## SiSe₂ [I4̄2d]
PET-MAD-S 1.6 (machine-learned potential) results
mean phonon thermal conductivity κph at a temperature of 300 K: 6.564 W/(m·K)
basal-plane (⊥ c) lattice thermal conductivity at room temperature: 5.934 W/(m·K)
c-axis lattice thermal conductivity at room temperature: 7.825 W/(m·K)
Tr(κL)/3 at room temperature with zero isotopic mass variance: 6.878 W/(m·K)

## Al6As5N [P31m]
PET-OMat-S+D3(BJ) (machine-learned potential) results
mean phonon thermal conductivity κph at a temperature of 300 K: 27.52 W/(m·K)
basal-plane (⊥ c) lattice thermal conductivity at room temperature: 27.37 W/(m·K)
c-axis lattice thermal conductivity at room temperature: 27.82 W/(m·K)
Tr(κL)/3 at room temperature with zero isotopic mass variance: 27.52 W/(m·K)

## ordered Cd₀.₅Hg₀.₅S [R3m]
PET-MAD-S 1.6 (machine-learned potential) results
mean phonon thermal conductivity κph at a temperature of 300 K: 1.167 W/(m·K)
basal-plane (⊥ c) lattice thermal conductivity at room temperature: 1.329 W/(m·K)
c-axis lattice thermal conductivity at room temperature: 0.843 W/(m·K)
Tr(κL)/3 at room temperature with zero isotopic mass variance: 1.177 W/(m·K)

## ordered Mg₀.₈₇₅Cd₀.₁₂₅O [Pmmm]
PET-MAD-S 1.6 (machine-learned potential) results
mean phonon thermal conductivity κph at a temperature of 300 K: 11.59 W/(m·K)
Tr(κL)/3 at room temperature with zero isotopic mass variance: 11.96 W/(m·K)

## LiScAuAl [F4̄3m]
DFT (r2SCAN) results
mean phonon thermal conductivity κph at a temperature of 300 K: 9.427 W/(m·K)
Tr(κL)/3 at room temperature with zero isotopic mass variance: 9.534 W/(m·K)

## sphalerite ZnTe
PET-MAD-S 1.6 (machine-learned potential) results
mean phonon thermal conductivity κph at a temperature of 300 K: 28.34 W/(m·K)
Tr(κL)/3 at room temperature with zero isotopic mass variance: 29.84 W/(m·K)
observed: thermal conductivity 0.18 W/(cm K) (300 K, lattice part)

## trigonal Se, (101̄0) in-plane biaxial strain of -2%
PET-OMat-S+D3(BJ) (machine-learned potential) results
mean phonon thermal conductivity κph at a temperature of 300 K: 2.799 W/(m·K)
basal-plane (⊥ c) lattice thermal conductivity at room temperature: 1.916 W/(m·K)
c-axis lattice thermal conductivity at room temperature: 4.565 W/(m·K)
Tr(κL)/3 at room temperature with zero isotopic mass variance: 2.847 W/(m·K)
observed: unstrained Se (P3121): thermal conductivity 2.04 W/(m K) (300 K), thermal conductivity 4.5 W/(m K) (along c, 300 K); unstrained Se (gray (trigonal), P3121): thermal conductivity 1.37 W/(m K) (in the basal plane, 273 K)

## ordered NaCl₀.₅Br₀.₅ [P4/mmm]
DFT (r2SCAN) results
mean phonon thermal conductivity κph at a temperature of 300 K: 2.629 W/(m·K)
basal-plane (⊥ c) lattice thermal conductivity at room temperature: 2.866 W/(m·K)
c-axis lattice thermal conductivity at room temperature: 2.155 W/(m·K)
Tr(κL)/3 at room temperature with zero isotopic mass variance: 2.643 W/(m·K)